Calculated properties

compound & symmetry & case & functional & remark & result \\
\hline
HfZrCN & No. 160 & neutral vacant Zr site, 28-atom simulation cell & DFT (PBEsol) & - & average DOS within approximately ±0.4 eV of the Fermi level 0.175 states/eV per atom \\
GeSi4C & P3m1 & As substituting for Ge, 1 in 4 & GFN1-xTB (tight binding) & - & average DOS within approximately ±0.4 eV of the Fermi level 0.207 states/eV per atom \\
Ti$_{2}$CN & No. 166 & neutral O in an interstitial position, 28-atom simulation cell & DFT (PBE) & - & average DOS within approximately ±0.4 eV of the Fermi level 0.295 states/eV per atom \\
SrCa2Hg3 & P-3m1 & - & DFT (PBE) & - & average DOS within approximately ±0.4 eV of the Fermi level 0.617 states/eV per atom \\
Pd$_{2}$Si (palladium silicide) & No. 225 & - & DFT (PBEsol) & doubtful: the average over energy may be far from the value at the Fermi level itself, and can even change the other way & average DOS within approximately ±0.4 eV of the Fermi level 0.442 states/eV per atom \\
orthorhombic NiGe & Pnma & (010) surface, 5.1 Å film & WC & - & average DOS within approximately ±0.4 eV of the Fermi level 0.545 states/eV per atom \\
Si5C3Ge2 & P3m1 & neutral C vacancy (site 2 of 3), 30-atom cell & DFT (PBE) & - & average DOS within approximately ±0.4 eV of the Fermi level 0.208 states/eV per atom \\
Ti5Si3 & P63/mcm & Ge substituting for Si, 8.33% Ge & r2SCAN meta-GGA & - & average DOS within approximately ±0.4 eV of the Fermi level 0.636 states/eV per atom \\
NbSnS$_{4}$ & No. 164 & Sb-on-S substitution (next to 3 Nb), 25% Sb doping & DFT-LDA & - & average DOS within approximately ±0.4 eV of the Fermi level 0.364 states/eV per atom \\
cubic zirconium nitride & - & neutral C in an interstitial position, 32-atom simulation cell & DFT-LDA & - & average DOS within approximately ±0.4 eV of the Fermi level 0.296 states/eV per atom \\
WMoN2 & Pmc21 & neutral Mo vacancy, 32-atom cell & optB88-vdW & - & average DOS within approximately ±0.4 eV of the Fermi level 0.385 states/eV per atom \\
Si4C3Ge & P-43m & neutral Si interstitial, 64-atom cell & DFT (PBE) & - & average DOS within approximately ±0.4 eV of the Fermi level 0.083 states/eV per atom \\
AlWRu & No. 156 & neutral W on the Ru site, 27-atom simulation cell & r2SCAN meta-GGA & - & average DOS within approximately ±0.4 eV of the Fermi level 0.579 states/eV per atom \\
ordered W$_{0.5}$Mo$_{0.5}$C & No. 164 & In-on-Mo substitution, 25% In doping & optB88-vdW & - & average DOS within approximately ±0.4 eV of the Fermi level 0.312 states/eV per atom \\
Ta2VOs & Fm-3m & neutral V-on-Ta antisite, 32-atom cell & DFT (PBE) & - & average DOS within approximately ±0.4 eV of the Fermi level 0.679 states/eV per atom \\
Th$_{4}$CdCu & No. 97 & - & r2SCAN meta-GGA & - & average DOS within approximately ±0.4 eV of the Fermi level 1.109 states/eV per atom; ΔE$_{mix}$ vs. I4/mcm Th$_{2}$Cu and I4/mcm Th$_{2}$Cd 36.02 meV per atom \\
PbSi5GeC5 & Cm & - & DFT-LDA & - & average DOS within approximately ±0.4 eV of the Fermi level 0.092 states/eV per atom \\
NiAg & No. 123 & - & revPBE & doubtful & average DOS within approximately ±0.4 eV of the Fermi level 1.121 states/eV per atom; DOS spin polarization near E$_{F}$ -41.66 % \\
Li & Im-3m & neutral Li interstitial, 32-atom cell & WC & - & average DOS within approximately ±0.4 eV of the Fermi level 0.467 states/eV per atom \\
ZrAs$_{2}$ (zirconium diarsenide) & No. 62 & Bi-on-As substitution (7-fold site), 1/16 substitution & DFT (PBE) & - & average DOS within approximately ±0.4 eV of the Fermi level 0.211 states/eV per atom \\
HfMoAs$_{2}$ & No. 44 & neutral O in an interstitial position, 36-atom simulation cell & DFT (PBE) & - & average DOS within approximately ±0.4 eV of the Fermi level 0.279 states/eV per atom \\
Ti$_{2}$TaPd$_{3}$Ge$_{3}$ & No. 38 & - & r2SCAN meta-GGA & - & average DOS within approximately ±0.4 eV of the Fermi level 0.537 states/eV per atom \\
alpha-titanium trichloride & No. 148 & Cd-on-Ti substitution, 12.5% Cd doping & r2SCAN+D3(BJ) & doubtful: the average over energy may be far from the value at the Fermi level itself, and can even change the other way & average DOS within approximately ±0.4 eV of the Fermi level 0.305 states/eV per atom; DOS spin polarization near E$_{F}$ 98.94 % \\
HfWC & No. 156 & - & r2SCAN meta-GGA & doubtful: the average over energy may be far from the value at the Fermi level itself, and can even change the other way & average DOS within approximately ±0.4 eV of the Fermi level 0.310 states/eV per atom \\